First-principles data

Li$_4$TiS$_4$ (space group I$\bar{4}$) by DFT-r2SCAN → volume per atom 20.9 Å³ per atom
ScTi$_4$Cl$_{10}$ (space group P1) by r²SCAN+U+rVV10 → volume per atom 22.7 Å³ per atom
Cs$_3$CuO$_2$ (space group P2$_1$/m) by DFT-r2SCAN → volume per atom 28.1 Å³ per atom
Li$_6$MgSi$_2$ (space group P3m1) by DFT-PBE → volume per atom 15.4 Å³ per atom